RuOF2 (P2_1); r²SCAN; maximum spin moment within an atomic sphere 0.72 μB; energy change from the most favourable altermagnetic order to the most favourable competing order -2.4 meV per magnetic atom
La2AsS (R-3m); r2SCAN+rVV10; As 4p-band center vs. EF (occupied states) -2.54 eV; 3p-projected electron count per S site in the occupied bands 4.6; S 3p-band center vs. EF (occupied states) -4.48 eV
RbCoFe2Cl8 (P-1); r²SCAN; average spin moment ms per Co site including the moments it induces 2.86 μB; average spin moment ms per Fe site including the moments it induces 4.42 μB
Sr(ClO2)2 (Ccce); r2SCAN+rVV10; density-of-states mass md* for holes 5.4 mₑ; Nv at 300 K 3.2e+20 per cm³; energy separation between the two highest valence bands 0.00 eV
Pd2VTe4 (C2/m); r²SCAN; N_4d(EF) of Pd in states/(eV·Pd atom) 0.43; N_3d(EF) of V in states/(eV·V atom) 0.81; N_5s(EF) of Te in states/(eV·Te atom) 0.032; N_5p(EF) of Te in states/(eV·Te atom) 0.47
Zr2MnIr2CuAl2 (P-4m2); r²SCAN; formation enthalpy -0.71 eV per atom
MgPt5Si (P4/mmm); r²SCAN; DOS(EF) 0.60 per eV per atom
La2MgPt4Sn3 (P-4m2); r²SCAN; L* 75; a* (CIELAB colour) -4; CIE b* 14; CIELAB chroma C* 14
Zr2Ru5AlB2 (P4/mbm); r²SCAN; nearest-neighbour Ru–B distance 2.20 Å; nearest-neighbour Ru–Al distance 2.61 Å; nearest-neighbour Zr–B distance 2.64 Å
Sc8PdAu2 (C2/m); r²SCAN; second-order elastic constant C46 0.6 GPa
TaPdAu4 (C2/m); r²SCAN; Re εr at 633 nm wavelength 3.1; ε″(633 nm) 20
Ba3PtO4 (I4/mmm); r2SCAN + SOC; r2SCAN gap with SOC 1.98 eV